PET-OMat-S (machine-learned potential) gives TaFe$_{4}$Al$_{3}$ [P4/mmm] a volume per atom of 13 Å³ per atom.
r2SCAN meta-GGA gives ordered Cd$_{0.5}$Hg$_{0.25}$Zn$_{0.25}$Te [Amm2] a volume per atom of 34 Å³ per atom.
DFT (PBEsol) predicts that W$_{\mathrm{Sb}}$ in lithium thioantimonate (Li$_{3}$SbS$_{4}$) [I$\bar{4}$2m] (on 1 of 8 sublattice sites) has a substitution energy of -0.2 eV.
r2SCAN meta-GGA predicts that the ScBiSe (110) surface [P4/nmm] (t$_{film}$ = 5.4 Å) has a vacuum work function of 3.4 eV.
vdW-DF-cx gives the Ta$_{2}$NbW$_{2}$Mo$_{4}$ (100) surface [C2/m] (t$_{film}$ = 19.3 Å) a vacuum work function of 3.9 eV.
r2SCAN meta-GGA predicts that ordered Zn$_{0.5}$Hg$_{0.5}$Ba$_{2}$CuO$_{4}$ [I4/mmm] has an enthalpy of formation of -1.9 eV/atom.
r2SCAN meta-GGA predicts that a (0001)-oriented film of Fe$_{2}$Co$_{3}$ (parent-cubic {111} orientation, thickness of about 10 Å, with replacement of the outermost iron by nickel) has a vacuum work function of 4.8 eV.
r2SCANh gives BaV3O8 [P21/m] a calculated ε(lowest unoccupied) − ε(highest occupied) of 2.167 eV and a maximum spin magnetic moment on a single atom of 0.754 μ_B.
SevenNet-l3i5 (machine-learned potential) predicts that CaLaNiCu [Amm2] has an enthalpy of formation of -0.2 eV/atom.
r2SCAN meta-GGA predicts that V$_{\mathrm{H}}$ (q = 0) in H$_{2}$Ti$_{6}$O$_{13}$ [C2/m] (42 atoms per supercell, pure elements as reference) has a defect formation enthalpy ΔH$_{f}$ of 3.2 eV.
PBEsol+D3(BJ) predicts that V$_{\mathrm{Cd}}$ (q = 0) in MgCd$_{3}$Zn$_{2}$O$_{6}$ [R3] (24-site supercell) has a cell spin magnetic moment of 2 μ_B and a maximum spin magnetic moment on a single atom of 0.438 μ_B.
DFT-LDA predicts that Hf$_{\mathrm{Zr}}$ in FeB-type zirconium monogermanide (on 1 of 16 sublattice sites) (remark: doubtful: the average over energy may be far from the value at the Fermi level itself, and can even change the other way) has a near-Fermi-level density of states (DOS, window half-width ≈ 0.4 eV) of 0.325 states/eV per atom.